Computed values

compound & symmetry & case & experimental value & method & result \\
\hline
tetragonal SnTiBa$_2$O$_6$ & #123 & - & - & HSE06 & lattice parameter a 5.719 Å; c lattice constant 4.063 Å; density 6.712 g cm⁻³; mean NN distance 2.166 Å; min. Sn–1NN distance 2.032 Å; longest Sn bond length in the first coordination shell 2.076 Å \\
tetragonal WSbBi & #139 & - & - & r2SCAN+rVV10 & lattice parameter a 3.241 Å; c lattice constant 29.33 Å; density 11.09 g cm⁻³; mean NN distance 2.877 Å; min. Sb–1NN distance 2.939 Å; longest Sb bond length in the first coordination shell 3.241 Å \\
orthorhombic ZnP$_2$ (zinc diphosphide) & #33 & - & ZnP2 (phase not stated): density = 3.51 g/cm³ & HSE06 & lattice parameter a 9.293 Å; lattice constant b 5.129 Å; c lattice constant 5.017 Å; density 3.537 g cm⁻³; mean NN distance 2.234 Å; min. P–1NN distance 2.166 Å \\
monoclinic Ni$_3$ZrGe$_4$ & #6 & - & - & r2SCAN & lattice parameter a 5.087 Å; lattice constant b 3.808 Å; c lattice constant 6.211 Å; density 7.727 g cm⁻³; mean NN distance 2.440 Å; angle between the a and c axes of the conventional cell 94.78 degrees \\
cubic Ir$_7$Fe & #225 & - & - & PBEsol & lattice parameter a 7.608 Å; density 21.14 g cm⁻³; mean NN distance 2.690 Å \\
rhombohedral MnTeS$_2$ & #166 & +1% biaxial strain in the (0001) plane & - & PBEsol & lattice parameter a 3.384 Å; c lattice constant 23.38 Å; density 5.301 g cm⁻³; mean NN distance 2.397 Å; min. S–1NN distance 2.306 Å; longest S bond length in the first coordination shell 2.306 Å \\
monoclinic Nb$_2$La$_5$O$_{12}$ & #12 & +0.75% uniaxial strain along [100] & - & r2SCAN & lattice parameter a 13.07 Å; lattice constant b 6.080 Å; c lattice constant 7.825 Å; density 6.006 g cm⁻³; mean NN distance 2.205 Å; min. La–1NN distance 2.418 Å \\
Fe3Co4Pd & Pm & -1.5% biaxial strain in the (001) plane & - & PBEsol & lattice parameter a 5.584 Å; lattice constant b 2.735 Å; c lattice constant 5.927 Å; density 9.350 g cm⁻³; mean NN distance 2.402 Å; min. Pd–1NN distance 2.537 Å \\